DFT results

We ran r2SCAN+rVV10 on an inhibitor layer of butanethiol (bound by BuSH → C4H9S* + H*, opening a bond of the surface) on F/NH-terminated amorphous Si₃N₄ (4.3 F nm⁻², 4.3 NH nm⁻²) (surface cell area 1.16 nm²) (remark: this method missed its lab check on layers' densities and losses; one patch of a glass that a learned potential made; sensitive to the site; the slab has a lower form; this layer may not form) and found that its full-layer coverage, until sites run out or further molecules gain over 1.1 eV less than the first is 1.7 molecules per nm².
We ran rev-vdW-DF2//r2SCAN+rVV10 on an inhibitor layer of pinacolborane (bound by HBpin + H* → BC6H12O2* + H2) on amorphous Al2O3 with 7.2 OH per nm² (1.11 nm² cell) (remark: r2SCAN+rVV10 missed its lab check on layers' densities and losses; one patch of a glass that a learned potential made; the slab has a lower form) and found that its full-layer coverage, until sites run out or further molecules gain over 0.6 eV less than the first is 2.7 molecules per nm².